Cu3Au-type PtCu$_{3}$, V$_{Cu}$ (q = 0), 32 atoms per supercell
functional: PBEsol
N(E) within ~0.4 eV of E$_{F}$: 0.529 states/eV per atom

TaCr$_{2}$ (Fd$\bar{3}$m), Au$_{Ta}$, 1 of 8 replaced
functional: LDA
N(E) within ~0.4 eV of E$_{F}$: 0.982 states/eV per atom

CaRh$_{3}$Sn$_{2}$ (P6mm)
functional: PBEsol
N(E) within ~0.4 eV of E$_{F}$: 0.533 states/eV per atom

BaSr$_{2}$Zn (P4mm)
functional: r2SCAN
N(E) within ~0.4 eV of E$_{F}$: 0.998 states/eV per atom

hexagonal tungsten mononitride (P$\bar{6}$m2)
functional: vdW-DF3-opt1
N(E) within ~0.4 eV of E$_{F}$: 0.523 states/eV per atom

ZrSc$_{3}$N$_{4}$ (Pm$\bar{3}$m)
functional: rev-vdW-DF2
N(E) within ~0.4 eV of E$_{F}$: 0.155 states/eV per atom

CaRu$_{2}$P$_{2}$ (I4/mmm), C$_{i}$ (q = 0), 25 atoms per supercell
functional: r2SCAN
N(E) within ~0.4 eV of E$_{F}$: 0.322 states/eV per atom

Sr$_{2}$ZnGeN (P$\bar{1}$)
functional: HSE06
N(E) within ~0.4 eV of E$_{F}$: 0.413 states/eV per atom

infinite-layer SrCuO$_{2}$ (P4/mmm)
functional: AM05+U
N(E) within ~0.4 eV of E$_{F}$: 0.202 states/eV per atom

TiNb$_{3}$ (P4/mmm), Sc$_{Nb}$ (next to 4 Nb and 4 Ti), x_Sc = 16.7%
functional: rSCAN
N(E) within ~0.4 eV of E$_{F}$: 1.441 states/eV per atom

ZrPt$_{6}$Zn$_{5}$ (C2/m), V$_{Pt}$ (q = 0) (next to 4 Pt, 7 Zn and 1 Zr), 36 atoms per supercell
functional: r²SCAN+SOC
N(E) within ~0.4 eV of E$_{F}$: 0.273 states/eV per atom

Co4NiCu (P3m1), Fe substituting for Co (site 4 of 8), 12.5% Fe
functional: r2SCAN
N(E) within ~0.4 eV of E$_{F}$: 0.751 states/eV per atom
spin polarization around the Fermi energy: -64.08 %
cell spin magnetic moment: 16.39 μB
maximum site-projected spin moment: 2.802 μB

Mg$_{3}$Y$_{3}$Pt$_{2}$Al (P31m), V$_{Pt}$ (q = 0), 54 atoms per supercell
functional: r2SCAN
N(E) within ~0.4 eV of E$_{F}$: 0.658 states/eV per atom

Pa3As4 (I-43d)
functional: r²SCAN+D3(BJ)
N(E) within ~0.4 eV of E$_{F}$: 1.613 states/eV per atom

tetragonal tin(II) oxide, Lu$_{Sn}$, 1 of 16 replaced
functional: HSE06+D3(BJ)
N(E) within ~0.4 eV of E$_{F}$: 0.098 states/eV per atom

BaHg$_{2}$ (Imma), Ga$_{Hg}$, 1 of 16 replaced
functional: LDA
N(E) within ~0.4 eV of E$_{F}$: 0.630 states/eV per atom